Computed values

decomposition of adsorbed CCHC(O)CHCC to adsorbed CCHC(O)CHC and adsorbed atomic carbon on the Rh(211) surface was studied in RPBE//rev-vdW-DF2 (remark: not checked against measurements), where its reaction energy for separately adsorbed reactants and products equals -0.41 eV.
the surface reaction SiH2F_ads → SiHF_ads + H_ads on single-crystal W(110) was studied in optB88-vdW//rev-vdW-DF2 (remark: not checked against measurements), where its reaction energy for separately adsorbed reactants and products equals -0.34 eV.
Within r²SCAN on r²SCAN+rVV10 geometries, the reaction Al-N + NH3 → Al-NH2 + H-N of one molecule with one Al-N bond in vitreous AlN (at one representative 1.9 Å Al–N bond, attacked Al coordinated by 4 N, leaving N by 4 Al at 112°, 116° and 121° to that bond) (remark: the same calculation in r2SCAN+rVV10 missed its lab check on reaction energies; a learned potential made the glass; other bonds change too; the search is unsure in glasses with a metal; the attacked bond doesn't fully break) is found to have an E(product) − E(empty glass) − E(free molecule) of 2.06 eV.
Within r²SCAN+rVV10//rev-vdW-DF2, the reaction CH3N(C)CH2CH2N(CH)CH3* → CH3N(C)CH2CH2N(C)CH3* + H* on Al/Co-terminated CoAl(110) (remark: not checked against measurements; the slab's lower magnetic state isn't used) is found to have a reaction energy for separately adsorbed reactants and products of -1.06 eV.
Within RPBE//rev-vdW-DF2, the surface reaction MoCl4(ads) + Zn(ads) → MoCl3(ads) + ZnCl(ads) on Mo(110) (remark: this method puts whole depositions too far uphill) is found to have a reaction energy for separately adsorbed reactants and products of 0.55 eV.
The reaction HfCl4 → HfCl3* + Cl* at a full inhibitor layer of methanesulfonic acid (bound by MeSO3H → CH3SO3* + ½ H2; 5.4 per nm²) on bare (111) face of copper (supercell area of 1.48 nm²) was studied in r²SCAN+rVV10 (remark: not checked against measurements; the inhibitors move aside, over an unknown barrier; the reference layer relaxed to a lower form), where its reaction energy to the adsorbed products, relative to the separated reactants equals -2.16 eV.
The reaction C (second layer) + Ge (top layer) → C (top layer) + Ge (second layer) (direct exchange between the top two layers; the two bonded atoms swap places directly, with no adatom or vacancy to help) on Cl-covered Ge(001)-2×1 (2.56 nm² cell) was studied in RPBE//r²SCAN+rVV10 (remark: not checked against measurements), where its net energy change on reaction, ΔE equals 0.56 eV.
Within RPBE//rev-vdW-DF2, the step with initial state cyclo[C(C(CH)(CH3))CHCHC(CH2)CHCH]* and final state cyclo[C(C(C)(CH3))CHCHC(CH2)CHCH]* + H* on Ru (10-11) (remark: not checked against measurements) is found to have a reaction energy for separately adsorbed reactants and products of -0.25 eV.
The reaction OH* + CF3COOH → O2CCF3* + H2O on amorphous SiO2 surface with an OH density of 4.1 nm⁻² (supercell area of 1.45 nm²) was studied in HSE06-D3(BJ)//r²SCAN+rVV10 (remark: not checked against measurements; one patch of a glass that a learned potential made; the slab has a lower form), where its reaction energy to the adsorbed products, relative to the separated reactants equals -0.52 eV, its reaction energy including product desorption, relative to the separated reactants equals 0.11 eV, its overall reaction energy, separated reactants to separated products (annealed surface) equals -0.09 eV and its product desorption energy equals 0.63 eV.
Within rev-vdW-DF2//r²SCAN+rVV10, the reaction BuPO3H2 → C4H10O3P* + H* (by C-H scission; BuPO3H2 = butylphosphonic acid) on bare C54-TiSi2(001) (1.57 nm² cell) (remark: not checked against measurements; other bonds change too; the slab has a lower form) is found to have a reaction energy to the adsorbed products, relative to the separated reactants of -1.26 eV.
Within HSE06-D3(BJ)//r²SCAN+rVV10, the reaction NH2* + OctPO3H2 → C8H18O3P* + NH3 (OctPO3H2 = octylphosphonic acid) on amorphous Si3N4 with 4.3 NH2 and 4.3 NH per nm² (2.33 nm² cell) (remark: not checked against measurements; its edge-sharing tetrahedra may be unusually reactive; one patch of a glass that a learned potential made; the slab has a lower form) is found to have an overall reaction energy, separated reactants to separated products (annealed surface) of -1.56 eV.
CH3CH2CHCH(ads) → CH3CHCHCH(ads) + H(ads) on Si-terminated PtSi(011) (axes b < a < c) was studied in RPBE//rev-vdW-DF2 (remark: not checked against measurements), where its reaction energy for separately adsorbed reactants and products equals -0.46 eV.
Within RPBE//r²SCAN+rVV10, the reaction H* + H* → H2(g) (recombinative desorption) with one atom from each of two neighbouring top atoms that aren't dimerised (SiH-H and SiH-H) on H-terminated Si(001)-(2×1) under −3.0% in-plane strain (surface supercell of 2.22 nm²) (remark: not checked against measurements) is found to have a reaction energy including product desorption of -0.18 eV, a pre-desorption reaction energy (to adsorbed products) of -0.16 eV and an E_des of the gaseous product of -0.02 eV.
The reaction O-H* + (O)2Hf(NMe2)2* → (O)3Hf(NMe2)* + HNMe2 (later ligand exchange; following O-H* + Hf(NMe2)4 → O-Hf(NMe2)3* + HNMe2 and then O-H* + O-Hf(NMe2)3* → (O)2Hf(NMe2)2* + HNMe2; the grafted Hf is bonded to four O of the surface) on hydroxylated m-HfO2(-111) with 2.3 terminal and 2.3 bridging OH groups per nm² (surface supercell of 1.31 nm²) was studied in r²SCAN+rVV10 (remark: not checked against measurements; may be largely strain; the initial surface has a lower form), where its reaction energy including product desorption equals 1.84 eV and its pre-desorption reaction energy (to adsorbed products) equals 0.04 eV.
Within optB88-vdW//rev-vdW-DF2, surface decomposition of SiBr2I2* to SiBrI2* + Br* on the Si termination of NbSi2(10-12) (remark: not checked against measurements) is found to have a reaction energy for separately adsorbed reactants and products of -1.48 eV.
Within r²SCAN+rVV10, the reaction Ge2H6(g) → GeH3* + GeH3* (dissociative adsorption; GeH3 goes to the Si atom and GeH3 to the Sb atom) at the two atoms of one dimer (bare Si and bare Sb) on Si(001)-(2×1) with all other surface sites capped by H (surface supercell of 2.36 nm²) (remark: not checked against measurements; other bonds change too; the surface rearranged as it relaxed) is found to have a reaction energy relative to the separated reactants of -0.45 eV.
I loss from SiI3OH* to give SiI2OH* and I* on the Si-terminated (10-11) facet of hexagonal-phase MoSi2 was studied in r²SCAN+rVV10//rev-vdW-DF2 (remark: not checked against measurements; the surface itself rearranges), where its reaction energy for separately adsorbed reactants and products equals -1.68 eV.
surface dissociation of adsorbed N2 to 2 adsorbed N atoms on the silicon-terminated (111) facet of NiSi2 was studied in r²SCAN+rVV10//rev-vdW-DF2 (remark: not checked against measurements), where its reaction energy for separately adsorbed reactants and products equals 1.62 eV.
Within HSE06-D3(BJ)//r²SCAN+rVV10, the reaction CH3* + H* → CH4(g) (recombinative desorption) at two bonded surface atoms (Ga-CH3 and N-H) on otherwise bare GaN(10-10) surface under +3.0% biaxial strain (surface supercell of 1.40 nm²) (remark: not checked against measurements) is found to have a reaction energy including product desorption of 1.68 eV, a pre-desorption reaction energy (to adsorbed products) of 1.41 eV and an E_des of the gaseous product of 0.28 eV.
The reaction PH* → P* + H* (decomposition of an adsorbed fragment; the group's H moves to a surface Ge atom that is two bonds from its site) bridging the two atoms of one dimer (Ge and Ge) on otherwise clean silicon (001)-(2×1) surface whose top atomic layer is germanium (surface supercell of 2.36 nm²) was studied in rev-vdW-DF2//r²SCAN+rVV10 (remark: not checked against measurements), where its net energy change on reaction, ΔE equals 0.31 eV.
Within r²SCAN on r²SCAN+rVV10 geometries, the reaction Si-O + H2S → Si-SH + H-O of one molecule with one Si-O bond in organosilicate glass (SiCOH) with CH3/Si = 2/3 (Si27C18O45H54 model) (attack on Si bonded to 3 O and 1 C, cleaving one typical 1.62 Å bond to O that bridges 2 Si at 150°) (remark: the same calculation in r2SCAN+rVV10 missed its lab check on reaction energies; the glass is a bond-switching model) is found to have an E(product) − E(empty glass) − E(free molecule) of 1.21 eV.
Within r²SCAN+rVV10//rev-vdW-DF2, Ti(NH)I3(ads) → Ti(NH)I2(ads) + I(ads) on TiN(100) with mixed N/Ti termination (remark: this method puts whole depositions too far uphill) is found to have a reaction energy for separately adsorbed reactants and products of 0.32 eV.
the reaction CH4* → CH3* + H* on Al-terminated RuAl(100) was studied in r²SCAN+rVV10//rev-vdW-DF2 (remark: not checked against measurements), where its reaction energy for separately adsorbed reactants and products equals 0.25 eV.
CF3CCHC(CF2)O_ads → CF2CCHC(CF2)O_ads + F_ads on aluminum-terminated theta-phase CuAl2(001) was studied in optB88-vdW//rev-vdW-DF2 (remark: not checked against measurements), where its reaction energy for separately adsorbed reactants and products equals -1.44 eV.